Computed values

AgCuSr$_{6}$ (P$\bar{3}$1c); r2SCAN; magnitude of C$_{Q}$(Cu): 1.94 MHz; highest nuclear quadrupole resonance frequency of copper: 0.968 MHz; electric field gradient (EFG) V$_{zz}$ at silver nuclei: 0.95 ×10²¹ V/m²; EFG asymmetry parameter η at the Ag site: 0.00
HfTi3Nb (P-1); r2SCAN; magnitude of C$_{Q}$(Nb): 31.5 MHz; highest nuclear quadrupole resonance frequency of niobium: 5.10 MHz
ScMn6Sn2Ge4 (P6/mmm); r2SCAN; magnitude of C$_{Q}$(Mn): 31.0 MHz; highest nuclear quadrupole resonance frequency of manganese: 8.30 MHz; electric field gradient (EFG) V$_{zz}$ at tin nuclei: -5.51 ×10²¹ V/m²; EFG asymmetry parameter η at the Sn site: 0.00
MoO(HSO4)(SO4) (P21/c); r2SCAN+U+rVV10; magnitude of C$_{Q}$(H): 0.151 MHz; highest nuclear quadrupole resonance frequency of hydrogen: 0.121 MHz
Ag$_{2}$CoLa$_{6}$Ni (R$\bar{3}$); r2SCAN; magnitude of C$_{Q}$(Co): 4.73 MHz; highest nuclear quadrupole resonance frequency of cobalt: 1.01 MHz; electric field gradient (EFG) V$_{zz}$ at nickel nuclei: 0.36 ×10²¹ V/m²; EFG asymmetry parameter η at the Ni site: 0.00; magnitude of C$_{Q}$(Ni): 1.40 MHz; highest nuclear quadrupole resonance frequency of nickel: 0.699 MHz
AuPdTa (Imm2); r2SCAN; magnitude of C$_{Q}$(Pd): 45.4 MHz; highest nuclear quadrupole resonance frequency of palladium: 13.3 MHz
Co$_{2}$NiZr$_{8}$ (C2/m); r2SCAN; magnitude of C$_{Q}$(Ni): 9.60 MHz; highest nuclear quadrupole resonance frequency of nickel: 5.12 MHz
Al$_{2}$MnZr (Cmcm); r2SCAN; magnitude of C$_{Q}$(Mn): 27.2 MHz; highest nuclear quadrupole resonance frequency of manganese: 7.24 MHz; electric field gradient (EFG) V$_{zz}$ at aluminum nuclei: 1.68 ×10²¹ V/m²; EFG asymmetry parameter η at the Al site: 0.11; magnitude of C$_{Q}$(Al): 5.95 MHz; highest nuclear quadrupole resonance frequency of aluminum: 1.78 MHz
Na2Ni(CO3)(SO4) (P21/m); r2SCAN+U; magnitude of C$_{Q}$(S): 1.72 MHz; highest nuclear quadrupole resonance frequency of sulfur: 0.860 MHz
AlNbRu$_{2}$ (P4/mmm); r2SCAN; magnitude of C$_{Q}$(Nb): 7.10 MHz; highest nuclear quadrupole resonance frequency of niobium: 1.18 MHz; electric field gradient (EFG) V$_{zz}$ at aluminum nuclei: 0.99 ×10²¹ V/m²; EFG asymmetry parameter η at the Al site: 0.00; magnitude of C$_{Q}$(Al): 3.51 MHz; highest nuclear quadrupole resonance frequency of aluminum: 1.05 MHz
AlLa$_{5}$Mg$_{2}$ (I4/mmm); r2SCAN; magnitude of C$_{Q}$(Al): 1.17 MHz; highest nuclear quadrupole resonance frequency of aluminum: 0.350 MHz
Hf3ZrN (Immm); r2SCAN; magnitude of C$_{Q}$(N): 0.163 MHz; highest nuclear quadrupole resonance frequency of nitrogen: 0.149 MHz
La2Ir3Al (R-3m); r2SCAN; magnitude of C$_{Q}$(Al): 8.35 MHz; highest nuclear quadrupole resonance frequency of aluminum: 2.51 MHz
Ca$_{2}$CoIn$_{8}$ (P4/mmm); r2SCAN; magnitude of C$_{Q}$(Co): 2.71 MHz; highest nuclear quadrupole resonance frequency of cobalt: 0.582 MHz
Pd$_{2}$PtZn$_{3}$Zr$_{3}$ (P$\bar{6}$2m); r2SCAN; magnitude of C$_{Q}$(Pd): 208 MHz; highest nuclear quadrupole resonance frequency of palladium: 62.4 MHz; electric field gradient (EFG) V$_{zz}$ at zinc nuclei: 0.98 ×10²¹ V/m²; EFG asymmetry parameter η at the Zn site: 0.04; magnitude of C$_{Q}$(Zn): 2.88 MHz; highest nuclear quadrupole resonance frequency of zinc: 0.864 MHz
Rb2Zn2O3 (C2/m); r2SCAN; magnitude of C$_{Q}$(Zn): 18.8 MHz; highest nuclear quadrupole resonance frequency of zinc: 5.46 MHz
barium pyroborate (Immm); r2SCAN; magnitude of C$_{Q}$(B): 2.47 MHz; highest nuclear quadrupole resonance frequency of boron: 1.28 MHz
CClEuO$_{2}$ (C2/m); r2SCAN; magnitude of C$_{Q}$(Cl): 4.09 MHz; highest nuclear quadrupole resonance frequency of chlorine: 2.05 MHz
AlCuZr (Imma); r2SCAN; magnitude of C$_{Q}$(Cu): 13.3 MHz; highest nuclear quadrupole resonance frequency of copper: 7.03 MHz; electric field gradient (EFG) V$_{zz}$ at aluminum nuclei: 1.18 ×10²¹ V/m²; EFG asymmetry parameter η at the Al site: 0.06; magnitude of C$_{Q}$(Al): 4.20 MHz; highest nuclear quadrupole resonance frequency of aluminum: 1.26 MHz
Ba2LaRuO6 (C2/m); r2SCAN; magnitude of C$_{Q}$(La): 12.7 MHz; highest nuclear quadrupole resonance frequency of lanthanum: 2.48 MHz; electric field gradient (EFG) V$_{zz}$ at ruthenium nuclei: 0.29 ×10²¹ V/m²; EFG asymmetry parameter η at the Ru site: 0.30; magnitude of C$_{Q}$(Ru): 3.24 MHz; highest nuclear quadrupole resonance frequency of ruthenium: 0.956 MHz
BaGaMg (P$\bar{6}$2m); r2SCAN; magnitude of C$_{Q}$(Mg): 0.479 MHz; highest nuclear quadrupole resonance frequency of magnesium: 0.144 MHz
Ba2Ti6O11N2 (C2/m); r2SCAN; magnitude of C$_{Q}$(N): 0.599 MHz; highest nuclear quadrupole resonance frequency of nitrogen: 0.571 MHz
ScPdAs (Pnma); r2SCAN; magnitude of C$_{Q}$(As): 67.6 MHz; highest nuclear quadrupole resonance frequency of arsenic: 34.1 MHz
Ga$_{2}$S$_{4}$Sb (P4/nnc); r2SCAN; magnitude of C$_{Q}$(S): 10.7 MHz; highest nuclear quadrupole resonance frequency of sulfur: 5.44 MHz
B$_{2}$BaNaO$_{6}$Sc (R$\bar{3}$); r2SCAN; magnitude of C$_{Q}$(Ba): 56.6 MHz; highest nuclear quadrupole resonance frequency of barium: 28.3 MHz
ZrCrSi (P4/nmm); r2SCAN; magnitude of C$_{Q}$(Cr): 1.69 MHz; highest nuclear quadrupole resonance frequency of chromium: 0.847 MHz; electric field gradient (EFG) V$_{zz}$ at silicon nuclei: 0.19 ×10²¹ V/m²; EFG asymmetry parameter η at the Si site: 0.00
Co$_{8}$HfMnTi$_{2}$ (R3m); r2SCAN; magnitude of C$_{Q}$(Mn): 2.97 MHz; highest nuclear quadrupole resonance frequency of manganese: 0.892 MHz
AuCaLaSe$_{3}$ (P2$_{1}$/m); r2SCAN+rVV10; magnitude of C$_{Q}$(La): 5.66 MHz; highest nuclear quadrupole resonance frequency of lanthanum: 1.21 MHz
BaLa$_{2}$Ni (R$\bar{3}$m); r2SCAN; magnitude of C$_{Q}$(La): 17.0 MHz; highest nuclear quadrupole resonance frequency of lanthanum: 3.64 MHz; electric field gradient (EFG) V$_{zz}$ at nickel nuclei: -0.57 ×10²¹ V/m²; EFG asymmetry parameter η at the Ni site: 0.00; magnitude of C$_{Q}$(Ni): 2.22 MHz; highest nuclear quadrupole resonance frequency of nickel: 1.11 MHz
Rb2KRhF6 (I4/m); r2SCAN; magnitude of C$_{Q}$(K): 0.296 MHz; highest nuclear quadrupole resonance frequency of potassium: 0.148 MHz; electric field gradient (EFG) V$_{zz}$ at rhodium nuclei: 0.38 ×10²¹ V/m²; EFG asymmetry parameter η at the Rh site: 0.00
CuPuRbSeTe$_{2}$ (P2$_{1}$/m); r2SCAN+rVV10; magnitude of C$_{Q}$(Cu): 12.0 MHz; highest nuclear quadrupole resonance frequency of copper: 6.30 MHz; electric field gradient (EFG) V$_{zz}$ at selenium nuclei: -0.85 ×10²¹ V/m²; EFG asymmetry parameter η at the Se site: 0.87
C$_{3}$Ta$_{2}$Ti$_{2}$ (C2/m); r2SCAN; magnitude of C$_{Q}$(Ta): 1357 MHz; highest nuclear quadrupole resonance frequency of tantalum: 290 MHz